We ran r2SCAN+U on Cs5CdNi4F15 in P63/mmc and found that its NN Ni–F separation is 2.00 Å, its NN Cd–F separation is 2.25 Å and its NN Cs–F separation is 3.05 Å.

We ran r2SCAN on tetragonal WCrSi4 in P4/mmm, no. 123 and found that its N_5d(EF) of W in states/(eV·W atom) is 0.11, its N_3d(EF) of Cr in states/(eV·Cr atom) is 0.13 and its N_3p(EF) of Si in states/(eV·Si atom) is 0.029.

We ran r2SCAN on monoclinic Li2PaTi2S6 in C2/m, no. 12 and found that its occupied S 3p band centre relative to EF is -3.83 eV.

We ran r2SCAN on orthorhombic DyMn2 in Cmcm, no. 63 and found that its Mn–Mn nearest-neighbor distance is 2.71 Å and its NN Dy–Mn separation is 3.13 Å.